Calculated properties

r2SCAN meta-GGA gives BaCa2Au2 [Cmc21] (remark: doubtful) a DOS within ~0.2 eV of EF of 0.679 states/eV per atom.